Calculated properties

| formula | space group | method | volume [Å^3/atom] |
|---|---|---|---|
| Bi4Ta2O11 | P-1 | HSE | 14.7 |